SiH3CH3* → SiH2CH3* + H* step on a NiSi(111) slab with Ni/Si termination and 1.9 Me-amd per nm² already adsorbed, 1.54 nm² cell, Me-amd: N,N'-dimethylacetamidinate by RPBE//rev-vdW-DF2 (remark: the search may have missed a lower arrangement of the layer; the reactant is unbound in this method, so this means little) => activation barrier from the adsorbed reactant 0.25 eV
RuOF4* → RuOF3* + F* on Ru(0001) precovered with 7.9 NH/nm², 1.02 nm² of surface per periodic cell by r²SCAN+rVV10//rev-vdW-DF2 (remark: the same calculation in rev-vdW-DF2 missed its lab check on clean surfaces' barriers; the layer rearranges into a higher form than its reference, and a lower one may exist; the barrier may be too high, as the path starts above the reactants' lowest state) => activation barrier from the adsorbed reactant 0.95 eV
reaction Rh(acac)(cod)* → Rh(acac)* + cod* on Rh(111) precovered with 7.6 O per nm², 1.57 nm² cell, acac: acetylacetonate, cod: 1,5-cyclooctadiene by rev-vdW-DF2 (remark: this method missed its lab check on clean surfaces' barriers; the layer rearranges into a higher form than its reference, and a lower one may exist; the layer has a lower arrangement that the search missed; the search may have missed a lower arrangement of the layer; only an estimate, as no saddle converged) => activation barrier from the adsorbed reactant 1.35 eV
reaction Ti(cyclo[CCHCHCHCHCH])* → Ti* + cyclo[CCHCHCHCHCH]* on Si/Ti-terminated C54-TiSi2(131) (axes a < b < c) by optB88-vdW//rev-vdW-DF2 (remark: the same calculation in rev-vdW-DF2 missed its lab check) => activation barrier from the adsorbed reactant 1.59 eV
N2O* → N2* + O* on Mo(110) precovered with 2.7 CH2CHCH2/nm², 1.12 nm² of surface per periodic cell by r²SCAN+rVV10//rev-vdW-DF2 (remark: the same calculation in rev-vdW-DF2 missed its lab check on clean surfaces' barriers; an adsorbed state may be short-lived; it may split as it lands) => activation barrier from the adsorbed reactant 0.01 eV
the reaction Co(CO)3(NO)* → Co(CO)3* + NO* on Al/Co-terminated CoAl(110) precovered with 4.4 H per nm², 0.91 nm² cell by r²SCAN+rVV10//rev-vdW-DF2 (remark: the same calculation in rev-vdW-DF2 missed its lab check on clean surfaces' barriers; the program warned about an electronic state; the slab's lower magnetic state isn't used) => activation barrier from the adsorbed reactant 1.02 eV, energy of the transition state relative to the gas-phase reactant -2.40 eV
reaction Al(N(CH3)2)3* → Al(N(CH3)2)2* + N(CH3)2* on Al/Ni-terminated NiAl(110) precovered with 1.2 iPr-dad per nm², 1.64 nm² cell, iPr-dad: 1,4-diisopropyl-1,4-diazabutadiene by r²SCAN+rVV10//rev-vdW-DF2 (remark: the same calculation in rev-vdW-DF2 missed its lab check on clean surfaces' barriers) => activation barrier from the adsorbed reactant 0.95 eV, energy of the transition state less that on the clean surface, both relative to the gas 0.55 eV
the reaction Ir(EtCp)(chd)* → Ir(chd)* + (EtCp)* on Ir(211) precovered with 5.5 H per nm², 1.82 nm² cell, chd: 1,3-cyclohexadiene by optB88-vdW//rev-vdW-DF2 (remark: the same calculation in rev-vdW-DF2 missed its lab check on clean surfaces' barriers; an adsorbate's ring lies on the surface, and has nearly left its metal) => activation barrier from the adsorbed reactant 0.16 eV
adsorbed AlHCl2 → adsorbed AlHCl + adsorbed Cl on θ-CuAl2(101) with Al/Cu termination by RPBE//rev-vdW-DF2 => activation barrier from the adsorbed reactant 0.16 eV, energy of the transition state relative to the gas-phase reactant -0.60 eV
the reaction CH3C(CH3)NH* → CH3C(CH2)NH* + H* on Hf/N-terminated HfN(100) by r²SCAN+rVV10//rev-vdW-DF2 (remark: the same calculation in rev-vdW-DF2 missed its lab check; the barrier may be far too high, as the path may not begin at the reactant's lowest pose) => activation barrier from the adsorbed reactant 1.19 eV, energy of the transition state relative to the gas-phase reactant -1.04 eV
loss of Br from adsorbed Al(CH3CH(CH2)CH3)Br to the Al-terminated (110) surface of D023 ZrAl3, leaving Al(CH3CH(CH2)CH3)* by rev-vdW-DF2 (remark: this method missed its lab check) => activation barrier from the adsorbed reactant 0.11 eV
CH3CH(CH3)NC(CH)NCH(CH3)CH3(a) → CH3CH(CH3)NC(C)NCH(CH3)CH3(a) + H(a) on CoSi2(110)-Co/Si by optB88-vdW//rev-vdW-DF2 (remark: the same calculation in rev-vdW-DF2 missed its lab check) => activation barrier from the adsorbed reactant 0.42 eV
reaction Al(CH3CH(CH2)CH3)3* → Al(CH3CH(CH2)CH3)2* + CH3CH(CH2)CH3* on Al-terminated RuAl(100) precovered with 1.9 tmm per nm², 1.61 nm² cell, tmm: trimethylenemethane by optB88-vdW//rev-vdW-DF2 (remark: the same calculation in rev-vdW-DF2 missed its lab check on clean surfaces' barriers) => activation barrier from the adsorbed reactant 0.83 eV
Si2H6* → 2SiH3* step on Si-terminated NiSi2(111) + 15.6 Ni/nm², 1.15 nm² of surface per periodic cell by optB88-vdW//rev-vdW-DF2 (remark: the same calculation in rev-vdW-DF2 missed its lab check on clean surfaces' barriers; the surface itself rearranges; an adsorbate has partly split) => activation barrier from the adsorbed reactant 0.44 eV
Si2H6* → SiH3SiH2* + H* on the Ni-terminated (100) surface of δ-Ni2Si (b < a < c setting) with 2.9 PF3/nm² preadsorbed, 1.05 nm² of surface per periodic cell by rev-vdW-DF2 (remark: this method missed its lab check on clean surfaces' barriers; the layer rearranges into a higher form than its reference, and a lower one may exist; it may split as it lands) => activation barrier from the adsorbed reactant 0.02 eV
CH2CHCHO* → CH2CHCO* + H* on Ni(111) by rev-vdW-DF2 (remark: this method missed its lab check) => activation barrier from the adsorbed reactant 0.51 eV, energy of the transition state relative to the gas-phase reactant -1.33 eV
cleavage of Si2H6* into SiH3SiH2* + H* on a tetragonal MoSi2(112) slab terminated by Si and pre-covered by 1.8 C6H6 per nm², 1.65 nm² of surface per periodic cell by RPBE//rev-vdW-DF2 (remark: DFT didn't follow the whole path; the reactant is unbound in this method, so this means little) => activation barrier from the adsorbed reactant 0.53 eV
decomposition CH2N(CH2)CH2* → CH2NCH2* + CH2* on CuAl(001) in its η2 phase (Al/Cu-terminated, axes b < c < a) by rev-vdW-DF2 (remark: this method missed its lab check; a much lower path may exist) => activation barrier from the adsorbed reactant 1.63 eV